Calculated properties

PBEsol on HSE06 geometries predicts that K replacing Al (KAl) in aluminum nitride (AlN) (charge +1, spin 3/2, about C3v symmetry, nucleus: N with 3 Al at 1.89 to 1.91 Å and 1 K at 2.33 Å, with the most spin, mean of 3 alike) (remark: a state with opposed spins is lower; the ground state is unsure) has an isotropic hyperfine parameter A_iso of ¹⁴N of 5.18 MHz, a nitrogen-14 anisotropic hyperfine parameter (A∥ − a)/2 of 10.1 MHz, a CQ(¹⁴N) of 3.98 MHz and a spin-up minus spin-down electron count in the atom's Voronoi cell of 0.642 electrons.